Compound; Symmetry; System; Functional; Remark; Ionization energy [eV]; expt.
Sc2InN3; I4/mmm; (110) surface, 6.9 Å film; LDA; -; 4.3; -
(0001)-oriented beta-germanium(IV) nitride surface; -; 7.7 Å film; PBE; -; 6.0; -
SiGe; P-6m2; (11-20) surface, 7.8 Å film, hydrogen-capped; PBEsol0; -; 5.5; -
caesium oxide (Cs2O); -; (11-20)-oriented film, about 8 Å thick, with Rb for the outermost Cs; r²SCAN; -; 1.7; -
(10-10)-oriented SiSn surface; P6_3mc; 7.3 Å film, hydrogen-capped; HSE06@PBE; -; 4.9; -
AlNbN2Br2; Pm; 2D slab, 1 layer; HSE06; -; 6.2; -
Ga2AsSb; -; (11-20)-oriented film, about 8 Å thick ({110} on the underlying cubic axes), with P for the outermost As; r²SCAN; -; 5.0; -
(100)-oriented Sb2BiBrI2 surface; P2_1; 8.7 Å film; r²SCAN; -; 5.5; -
chromium(III) bromide (CrBr3); R-3; 2D slab, 1 layer; LDA; -; 6.3; -
(110)-oriented beta-yttrium pyrosilicate surface; C2/m; 16.3 Å film; PBEsol; -; 6.3; -
zinc-blende GaP; F-43m; (110) surface, 11.5 Å film; LDA; -; 5.4; ionisation energy = 5.98 eV (single crystal, (110) face, 1x1 surface)
(100)-oriented Cd2Hg3Se2Te3 surface; Imm2; 4.5 Å film; PBEsol; -; 5.1; -
Bi3SbSe2Te4; -; neutral vacant tellurium site (next to 1 Bi and 2 Sb) in a sheet, 20-atom cell; HSE06@PBE; doubtful; 5.1; -
rubidium monoxide (Rb2O); R-3m; (10-11) face, 10.9 Å film; PBE; -; 1.8; -
ThTi2O6; C2/m; (010) surface, 7.6 Å film; r²SCAN; -; 6.7; -
calcium magnesium silicide (CaMgSi); Pnma; (010) face, 8.8 Å film; HSE06; -; 3.4; -